Calculated properties

[HSE06-D3(BJ)//r2SCAN+rVV10] amorphous Si3N4 with 4.3 NH2 and 4.3 NH per nm², etch step (*N)2(*NH)SiF + HF(g) + NH3(g) → (*N)(*NH)SiF2 + *NH + NH3(g) (HF breaking the Si-N back bond (to *N), with NH3 as the proton's relay), at the Si that starts bonded to F at 1.61, N at 1.70, N at 1.78 and N at 1.82 Å, whose 1.78 Å bond breaks, 1.16 nm² cell (remark: not checked against measurements; one patch of a glass that a learned potential made; one site of one small amorphous model; the surface is metastable, as it has a lower form): co-adsorption energy of the two reactant molecules (negative if bound) = -1.42 eV, E(separated products) − E(separated reactants) at the best site found = -2.11 eV